compound	symmetry	functional	shear modulus [GPa]	Young's modulus [GPa]	Poisson ratio	density [g/cm³]	hydrostatic bulk modulus [GPa]	universal anisotropy index
YNiRhGe$_2$	P4/nmm	r2SCAN	71.4	184	0.29	7.99	145	0.06
MgNiPt$_2$	P4/mmm	r2SCAN	81.9	214	0.30	13.9	181	0.90